First-principles data

Within AMSET without the carriers' screening of phonons (r²SCAN's bands fitted to HSE06's, with spin-orbit coupling), aluminum antimonide (AlSb) is found to have a p-type Seebeck coefficient S (10¹⁹ cm⁻³, 600 K, AMSET) of 346 μV/K, an intrinsic hole–polar-phonon scattering rate at 600 K of 21.4 per ps, a fraction of hole scattering due to polar phonons in the pure crystal at 600 K of 81 % and an electrical conductivity σ computed with AMSET for 10¹⁹ cm⁻³ hole doping at 600 K of 151 S/cm. RaBa$_2$SrCe$_3$ThAs$_8$ in #12 (temperature: 600, bands: hse06, carriers: holes, doping: 19) was studied in AMSET without the carriers' screening of phonons (r²SCAN's bands fitted to HSE06's, with spin-orbit coupling), where its p-type Seebeck coefficient S (10¹⁹ cm⁻³, 600 K, AMSET) equals 501 μV/K, its AMSET-calculated p-type power factor maximized over carrier concentration at 600 K equals 20.2 μW/(cm K²), its p-type PF_max (AMSET, best axis, 600 K) equals 20.9 μW/(cm K²), its AMSET p-type PF_best/PF_worst at 600 K and the optimal doping for the best axis equals 1.1 and its ZT_max (p-type, T = 600 K, κ$_{ph}$ assumed) equals 0.75.